HfO2 (space group Pca21), Si on Hf's site next to Zr on Hf's site, charge -1, spin 1/2, about C1 symmetry, nucleus: O with 1 Si at 1.71 Å and 2 Hf at 2.11 to 2.23 Å, 1.71 Å from the atom with the most spin
functional: DD-PBE0 on HSE06 geometries
remark: the electron may be partly the host's own
isotropic ¹⁷O hyperfine coupling a: -52.4 MHz
axial ¹⁷O hyperfine coupling b (A∥ = a + 2b): -7.71 MHz
quadrupole coupling eQVzz/h of ¹⁷O: 3.26 MHz
net spin on the atom (in its Voronoi cell): 0.049 electrons

baddeleyite (ZrO<sub>2</sub>), vacancy on the oxygen sublattice neighboring yttrium on the zirconium site (VO–YZr), charge 0, spin 1/2, on the O site with 3 Zr at a mean 2.09 Å, about C1 symmetry, nucleus: O with 3 Zr at 2.05 to 2.20 Å, 3.77 Å from the atom with the most spin
functional: DD-PBE0 on HSE06 geometries
isotropic ¹⁷O hyperfine coupling a: -5.33 MHz
axial ¹⁷O hyperfine coupling b (A∥ = a + 2b): -1.41 MHz
quadrupole coupling eQVzz/h of ¹⁷O: 1.00 MHz
net spin on the atom (in its Voronoi cell): 0.035 electrons

ordered Hf<sub>0.5</sub>Zr<sub>0.5</sub>O<sub>2</sub> (space group Pc), hydrogen interstitial defect neighboring titanium on the hafnium site (H<sub>i</sub>–Ti<sub>Hf</sub>), polar orthorhombic phase, Hf and Zr in alternate (001) planes, charge -3, spin 1, about C1 symmetry, nucleus: O with 2 Zr at 2.12 to 2.19 Å, 1 Ti at 2.18 Å and 1 Hf at 2.19 Å, 2.18 Å from the atom with the most spin
functional: HSE06
isotropic ¹⁷O hyperfine coupling a: 2.41 MHz
axial ¹⁷O hyperfine coupling b (A∥ = a + 2b): 0.52 MHz
quadrupole coupling eQVzz/h of ¹⁷O: -1.29 MHz
field-gradient asymmetry η: 0.43
net spin on the atom (in its Voronoi cell): 0.030 electrons
net s spin on the atom (in its PAW sphere): -0.001 electrons

alpha-Al2O3 (space group R-3c), Ru on Al's site, charge +1, spin 1, about C1 symmetry, nucleus: O with 3 Al at 1.88 to 2.05 Å and 1 Ru at 1.99 Å, 1.99 Å from the atom with the most spin
functional: DD-PBE0 on HSE06 geometries
isotropic ¹⁷O hyperfine coupling a: -1.65 MHz
axial ¹⁷O hyperfine coupling b (A∥ = a + 2b): -3.68 MHz
quadrupole coupling eQVzz/h of ¹⁷O: 3.56 MHz
net spin on the atom (in its Voronoi cell): 0.029 electrons

quartz (SiO<sub>2</sub>) (space group P3<sub>2</sub>21), sulfur on the oxygen site neighboring magnesium on the silicon site (SO–MgSi), charge -1, spin 1/2, about C1 symmetry, nucleus: O with 2 Si at 1.61 Å, 3.08 Å from the atom with the most spin
functional: HSE06
isotropic ¹⁷O hyperfine coupling a: -2.44 MHz
axial ¹⁷O hyperfine coupling b (A∥ = a + 2b): -1.69 MHz
quadrupole coupling eQVzz/h of ¹⁷O: -5.12 MHz
field-gradient asymmetry η: 0.17
net spin on the atom (in its Voronoi cell): 0.010 electrons
net p spin on the atom (in its PAW sphere): 0.007 electrons

MgO (space group Fm-3m), Li on Mg's site next to Li on Mg's site, charge -1, spin 1/2, about C2v symmetry, nucleus: O with 4 Mg at 2.09 to 2.13 Å and 2 Li at 2.33 to 2.34 Å, with the most spin
functional: HSE06
remark: HSE06, which gave the structure, may spread the hole too far
isotropic ¹⁷O hyperfine coupling a: -38.5 MHz
axial ¹⁷O hyperfine coupling b (A∥ = a + 2b): -109 MHz
quadrupole coupling eQVzz/h of ¹⁷O: -14.3 MHz
field-gradient asymmetry η: 0.05
net spin on the atom (in its Voronoi cell): 0.723 electrons
net s spin on the atom (in its PAW sphere): 0.010 electrons

α-quartz GeO2 (space group P3121), Al on Ge's site next to P on Ge's site, charge +1, spin 1/2, about C1 symmetry, nucleus: O with 1 Al at 1.71 Å and 1 Ge at 1.73 Å, 2.7 Å from the atom with the most spin
functional: r2SCAN on HSE06 geometries
remark: HSE06, which gave the structure, may spread the hole too far; in a test radical the isotropic part was over 25% off the all-electron value
isotropic ¹⁷O hyperfine coupling a: -21.2 MHz
axial ¹⁷O hyperfine coupling b (A∥ = a + 2b): -25.7 MHz

β-Ga2O3 (space group C2/m), Fe on Ga's site next to Zr on Ga's site, charge +1, spin 5/2, on the Ga site with 6 O at a mean 2.00 Å and the Ga site with 6 O at a mean 2.00 Å, about C1 symmetry, nucleus: O with 2 Ga at 1.84 to 1.95 Å and 1 Fe at 1.92 Å, 1.92 Å from the atom with the most spin
functional: DD-PBE0 on HSE06 geometries
isotropic ¹⁷O hyperfine coupling a: -14.0 MHz
axial ¹⁷O hyperfine coupling b (A∥ = a + 2b): -2.65 MHz
quadrupole coupling eQVzz/h of ¹⁷O: 4.18 MHz
net spin on the atom (in its Voronoi cell): 0.155 electrons

hafnon (HfSiO<sub>4</sub>), titanium on the hafnium site (TiHf), charge -1, spin 1/2, about D2d symmetry, nucleus: O with 1 Si at 1.63 Å and 2 Hf at 2.11 to 2.25 Å, 4.35 Å from the atom with the most spin, mean of 8 alike
functional: HSE06
isotropic ¹⁷O hyperfine coupling a: -0.32 MHz
axial ¹⁷O hyperfine coupling b (A∥ = a + 2b): -0.16 MHz
net spin on the atom (in its Voronoi cell): 0.000 electrons